DFT results

| Formula | Symmetry | measured | Theory | Remark | E_f [eV per atom] |
|---|---|---|---|---|---|
| MoTiN | Pmn21 | - | DFT (PBEsol) | - | -1.2 |
| BaSrHf2O6 | Amm2 | - | r2SCAN meta-GGA | doubtful: it includes the strain energy of another functional's geometry | -3.6 |
| ordered NiGe0.625Si0.375 | Pm | - | r2SCAN meta-GGA | doubtful: it includes the strain energy of another functional's geometry | -0.3 |
| HfZr2TiSi8 | Cm | - | DFT (PBEsol) | - | -0.7 |
| ordered Cd0.5Hg0.5Se | P-4m2 | - | PET-OMAD-S (machine-learned potential) | - | -0.4 |
| Ce2ZrSe6 | P-3m1 | - | DFT-LDA | - | -1.4 |
| ZrTaSi2 | Pm | - | rSCAN | doubtful: it includes the strain energy of another functional's geometry | -0.7 |
| Pb2O3 (lead sesquioxide) | P21/c | formation enthalpy -491.7 kJ/mol, or -1.019 eV/atom (298 K) | DFT (PBE) | - | -1.0 |
| ordered Sn0.5Si0.5O2 | P21 | - | r2SCAN meta-GGA | - | -2.2 |
| InAuSb2 | R3m | - | revPBE | doubtful: it includes the strain energy of another functional's geometry | 0.0 |
| La2ScAlO6 | Fm-3m | - | r2SCAN meta-GGA | - | -3.7 |
| ZnAl | Fd-3m | - | DFT (PBEsol) | - | 0.1 |
| ordered TlCl0.5Br0.5 | P4mm | - | DFT-LDA | - | -1.2 |
| EuAlGe | P-6m2 | - | MACE-MPA-0 (machine-learned potential) | - | -0.6 |
| Al2NP | P-6m2 | - | PBE+D3(BJ) | - | 0.0 |
| HfTaSi | Ima2 | - | DFT (PBE) | - | -0.6 |
| cubic perovskite lead metastannate | - | - | TPSS | - | -1.4 |
| ordered AlAs0.4Sb0.6 | I-4m2 | - | DFT (PBEsol) | - | -0.2 |
| SiSeH2 | P4/mmm | - | DFT (PBE) | - | 0.2 |
| PTaC2 | P63mc | - | LAK | doubtful: it includes the strain energy of another functional's geometry | 0.4 |
| ZrRu2N3 | Immm | - | MACE-MPA-0 (machine-learned potential) | - | -0.2 |
| MgCd2ZnS4 | Pm | - | DFT (PBEsol) | - | -0.9 |
| ordered Sc0.375Al0.625N | Cm | - | DFT (PBE) | doubtful: it includes the strain energy of another functional's geometry | -1.6 |
| Re2FeB2 | P4/mbm | - | DFT (PBEsol) | - | -0.3 |
| Zn3HgSTe3 | Pmm2 | - | DFT (PBE) | doubtful: it includes the strain energy of another functional's geometry | -0.4 |
| HgSnF6 | P4/mmm | - | PBE+D3(BJ) | - | -1.9 |
| LuYAl2O6 | I-42m | - | SevenNet-0+D3(BJ) (machine-learned potential) | - | -3.4 |
| CuInIr4O8 | F-43m | - | DFT (PBE) | - | -0.5 |
| In2GaAlS6 | P-6m2 | - | MACE-MPA-0 (machine-learned potential) | - | -0.6 |
| Hg2NiNb2O8 | C2/c | - | PBE+U | - | -1.9 |
| ordered Sn0.1Si0.9 | R3m | - | DFT (PBE) | - | 0.1 |
| PdNi2 | Immm | - | MACE-MPA-0 (machine-learned potential) | - | 0.0 |